DFT results

DFT (r2SCAN) run on Lu-substituted polar orthorhombic HfO2 with Lu on 6.25% of cation sites and 1.56% of the O sites vacant to compensate it, (111) film at -2% biaxial strain, one quasi-random Hf30Lu2O63 cell, lowest unconstrained path found for polarization reversal in 32 formula units (remark: not checked against measurements) finished: ferroelectric switching barrier = 37.8 meV per formula unit
DFT (r2SCAN) run on Y-substituted polar orthorhombic HfO2 with Y on 6.25% of cation sites and 1.56% of the O sites vacant to compensate it, (001) film at -3% biaxial strain, one quasi-random Hf30Y2O63 cell, uniform polarization reversal with oxygen crossing the cation planes, through Pbcm (remark: not checked against measurements) finished: ferroelectric switching barrier = 135.8 meV per formula unit, relative energy of the reversed state (initial state = 0, dopants not redistributed) = 2.5 meV per formula unit, ½ΔP on switching, c-axis component = 67.1 μC/cm2
HSE06 on r2SCAN+rVV10 geometries run on (Be, Zr)-codoped w-GaN with Be on 16.7% and Zr on 16.7% of cation sites, stress-free, one quasi-random Ga32Be8Zr8N48 cell, lowest unconstrained path found for polarization reversal in 48 formula units (remark: not checked against measurements) finished: ferroelectric switching barrier = 68.7 meV per formula unit
DFT (r2SCAN) run on La–Sc co-doped polar o-phase ZrO2 (Pca2_1) with La on 3.12% and Sc on 3.12% of cation sites, compensated by vacancies on 1.56% of O sites, stress-free, one quasi-random Zr30LaScO63 cell, uniform polarization reversal through the tetragonal structure (remark: not checked against measurements) finished: ferroelectric switching barrier = 33.8 meV per formula unit, relative energy of the reversed state (initial state = 0, dopants not redistributed) = 21.1 meV per formula unit, ½ΔP on switching, c-axis component = 46.2 μC/cm2
HSE06 on r2SCAN+rVV10 geometries run on (Mg, Ti)-codoped w-AlN with Mg on 8.33% and Ti on 8.33% of cation sites, (0001) film at -2% biaxial strain, one quasi-random Al40Mg4Ti4N48 cell, lowest unconstrained path found for polarization reversal in 48 formula units (remark: not checked against measurements) finished: ferroelectric switching barrier = 84.0 meV per formula unit
HSE06 on r2SCAN+rVV10 geometries run on Ca-substituted polar orthorhombic Hf0.5Zr0.5O2 with Ca on 6.25% of cation sites and 3.12% of the O sites vacant to compensate it, (001) film at -2% biaxial strain, one quasi-random Hf15Zr15Ca2O62 cell, lowest unconstrained path found for polarization reversal in 32 formula units (remark: not checked against measurements; the path passes a structure below both polar states) finished: ferroelectric switching barrier = 20.6 meV per formula unit
DFT (r2SCAN) run on polar orthorhombic (Pca21) HfO2 with Ca on 6.25% of the cation sites and Nb on 12.5% of the cation sites, stress-free, one quasi-random Hf26Nb4Ca2O64 cell, uniform polarization reversal through the tetragonal structure (remark: not checked against measurements; the tetragonal structure is distorted) finished: ferroelectric switching barrier = 56.8 meV per formula unit, relative energy of the reversed state (initial state = 0, dopants not redistributed) = -17.2 meV per formula unit, ½ΔP on switching, c-axis component = 50.4 μC/cm2
r2SCAN+rVV10 run on w-Zn0.67Mg0.33O with 8.33% Sc and 4.17% compensating vacancies on the cation sublattice, stress-free, one quasi-random Zn26Mg16Sc4O48 cell, uniform polarization reversal through the layered hexagonal structure (remark: not checked against measurements) finished: ferroelectric switching barrier = 17.2 meV per formula unit, relative energy of the reversed state (initial state = 0, dopants not redistributed) = 14.6 meV per formula unit
DFT (LDA) run on (Mg, Ge)-codoped w-GaN with Mg on 16.7% and Ge on 16.7% of cation sites, stress-free, one quasi-random Ga32Mg8Ge8N48 cell, uniform polarization reversal through the layered hexagonal structure (remark: not checked against measurements) finished: ferroelectric switching barrier = 394.5 meV per formula unit, relative energy of the reversed state (initial state = 0, dopants not redistributed) = 1.4 meV per formula unit, ½ΔP on switching, c-axis component = 134.2 μC/cm2
HSE06 on r2SCAN+rVV10 geometries run on polar orthorhombic (Pca21) HfO2 with Ba on 6.25% of the cation sites and Ta on 12.5% of the cation sites, stress-free, one quasi-random Hf26Ta4Ba2O64 cell, uniform polarization reversal with oxygen crossing the cation planes, through Pbcm (remark: not checked against measurements) finished: ferroelectric switching barrier = 120.4 meV per formula unit
DFT (PBEsol) run on w-Zn0.67Mg0.33O with 4.17% Hf and 4.17% compensating vacancies on the cation sublattice, stress-free, one quasi-random Zn28Mg16Hf2O48 cell, uniform polarization reversal through the layered hexagonal structure (remark: not checked against measurements) finished: ferroelectric switching barrier = 23.2 meV per formula unit, relative energy of the reversed state (initial state = 0, dopants not redistributed) = -2.0 meV per formula unit, ½ΔP on switching, c-axis component = 66.2 μC/cm2
DFT (PBEsol) run on w-Zn0.67Mg0.33O with 4.17% Zr and 4.17% compensating vacancies on the cation sublattice, stress-free, one quasi-random Zn28Mg16Zr2O48 cell, lowest unconstrained path found for polarization reversal in 48 formula units (remark: not checked against measurements) finished: ferroelectric switching barrier = 20.0 meV per formula unit